First-principles data

## FeVMoO7 (space group P-1)
r2SCAN with spin–orbit coupling results
orbital contribution to the Fe magnetic moment with spins oriented along [1 −0.24 0.24]: 0.013 μ_B
orbital contribution to the Fe magnetic moment with spins oriented along [−0.44 0.08 1]: 0.012 μ_B

## MgV2I6 (space group C2/m)
r2SCAN with spin–orbit coupling results
orbital contribution to the V magnetic moment with spins oriented along [0.09 0 1]: 0.017 μ_B
μ_orb of V (spins ∥ b): 0.016 μ_B

## La2MnZnN (space group P4/mmm)
r2SCAN with spin–orbit coupling results
orbital contribution to the Mn magnetic moment with spins oriented along the c axis: -0.004 μ_B
mL(Mn) with spins along the a direction: 0.003 μ_B

## GdYF6 (space group P-6)
r2SCAN with spin–orbit coupling results
orbital contribution to the Gd magnetic moment with spins oriented along the c axis: 0.013 μ_B
mL(Gd) with spins along the a direction: 0.013 μ_B

## VFeNi6 (space group P4/mmm)
r2SCAN with spin–orbit coupling results
orbital contribution to the Fe magnetic moment with spins oriented along the c axis: 0.057 μ_B
mL(Fe) with spins along the a direction: 0.055 μ_B

## MnPd3Pt2 (space group Cmmm)
r2SCAN with spin–orbit coupling results
μ_orb of Mn (spins ∥ b): 0.024 μ_B
μ_orb of Pt (spins ∥ b): 0.014 μ_B
mL(Mn) with spins along the a direction: 0.036 μ_B
mL(Pt) with spins along the a direction: -0.002 μ_B

## Rb2Cu2MnS4 (space group P42/mcm)
r2SCAN with spin–orbit coupling results
orbital contribution to the Mn magnetic moment with spins oriented along the c axis: -0.020 μ_B
mL(Mn) with spins along the a direction: -0.003 μ_B

## NiRh4AuGa2 (space group P4/mmm)
r2SCAN with spin–orbit coupling results
orbital contribution to the Rh magnetic moment with spins oriented along the c axis: 0.019 μ_B
mL(Rh) with spins along the a direction: 0.024 μ_B

## Mn2NiAuN (space group P4/mmm)
r2SCAN with spin–orbit coupling results
orbital contribution to the Mn magnetic moment with spins oriented along the c axis: 0.002 μ_B
Mn orbital moment for magnetization along [110]: -0.005 μ_B

## CrCoNi2 (space group I-4m2)
r2SCAN with spin–orbit coupling results
orbital contribution to the Cr magnetic moment with spins oriented along the c axis: 0.003 μ_B
mL(Cr) with spins along the a direction: -0.001 μ_B

## Cr3FeNi12 (space group P4/mmm)
r2SCAN with spin–orbit coupling results
orbital contribution to the Fe magnetic moment with spins oriented along the c axis: 0.051 μ_B
mL(Fe) with spins along the a direction: 0.048 μ_B

## Ni5GeSe2 (space group I4/mmm)
r2SCAN with spin–orbit coupling results
orbital contribution to the Se magnetic moment with spins oriented along the c axis: 0.003 μ_B
mL(Se) with spins along the a direction: 0.002 μ_B